Simulation summary

compound	space group	case	theory	formation energy [eV]
Al4RhMg2Ge2	C2/m	neutral Rh self-interstitial (Rh_i), relative to the pure elements, supercell of 36 atoms	DFT-PBEsol	-1.54